Calculated properties

[LDA] trigonal Ga2AlN3 in P3m1, #156, +1.2% [11-20] uniaxial strain: me* = 0.24 m₀
[PBEsol] MnFe3 in P-6m2 (remark: doubtful): mean Fermi velocity ⟨vF⟩ = 3.325 10⁵ m/s